HSE run on α-quartz silica [#154], N_O-P_Si associate, charge -1, spin 1/2, about C1 symmetry, nucleus: O with 1 Si at 1.60 Å and 1 P at 1.71 Å, 1.71 Å from the atom with the most spin (remark: this charge is never the stable one) finished: local p-channel spin population (PAW-sphere projection) = 0.132 electrons